| crystal | symmetry | system | functional | isotropic ¹⁷O hyperfine constant A_iso [MHz] | anisotropic part b of the ¹⁷O hyperfine interaction (A∥ = a_iso + 2b) [MHz] | ¹⁷O quadrupole coupling constant [MHz] | atomic spin population (Voronoi partitioning) [electrons] |
|---|---|---|---|---|---|---|---|
| monoclinic HfO2 | P21/c | Si on Hf's site next to interstitial Cu, charge 0, spin 1/2, about C1 symmetry, nucleus: O with 1 Si at 1.64 Å and 2 Hf at 2.08 to 2.19 Å, 3.1 Å from the atom with the most spin | PBEsol on HSE06 geometries | -35.7 | -5.33 | -2.58 | 0.034 |